crystal  system  theory  remark  result
fluorite CaF₂  Ca monovacancy, most stable geometry for each charge state  HSE06  the supercell may bias an open shell's anisotropy; not checked against measurements  change in formation energy at a hydrostatic volume change of -1.5% (charge -1, Fermi level at the valence band top) 83 meV; change in formation energy at a hydrostatic volume change of +1.5% (charge -1, Fermi level at the valence band top) -95 meV; change in formation energy at -2% biaxial strain in the (001) plane in the most favourable orientation (charge -1, Fermi level at the valence band top) 14 meV; change in formation energy at +2% biaxial strain in the (001) plane in the most favourable orientation (charge -1, Fermi level at the valence band top) -429 meV; change in formation energy at -1% strain under uniaxial stress along [110] in the most favourable orientation (charge -1, Fermi level at the valence band top) 4 meV; change in formation energy at +1% strain under uniaxial stress along [110] in the most favourable orientation (charge -1, Fermi level at the valence band top) -54 meV
cubic BAs  N substituting for As, q = -1, S = 1/2, N relaxed off-site, no electron-phonon scattering, defect density 1e20 cm⁻³  r2SCAN + T-matrix and Boltzmann transport  this method missed its lab check on dopants that give free carriers; leaves out scattering by the defect's spin or reorientation  reduction of the lattice thermal conductivity at 300 K 90 %; added thermal resistivity at 300 K 6.3 m K/kW
amorphous In-Zn oxide (In:Zn = 2:1)  O atom (bonded to 2 In and 2 Zn; 2.74 Å from the defect) at interstitial H (charge +1; as a hydroxyl; nearest metals Zn at 2.3 Å, In at 2.6 Å, In at 2.6 Å, Zn at 2.6 Å and In at 2.9 Å)  r2SCAN  such values missed their lab check; a learned potential made the glass  quadrupole coupling C_Q of ¹⁷O 1.46 MHz; field-gradient asymmetry η 0.85
clean Mo(110) surface  Mo(CO)6 adsorbed on a full inhibitor layer of 1-octanethiol (bound by OctSH → C8H17S* + ½ H2; 5.9 per nm²), less one molecule per cell,, 1.54 nm² periodic slab model  r2SCAN+rVV10  the reference layer relaxed to a lower form  shortest distance from the molecule's O to an inhibitor's H 2.56 Å; height of the precursor's Mo above the undisturbed layer's top heavy atom 2.2 Å; net Bader charge of the adsorbed molecule -0.10 e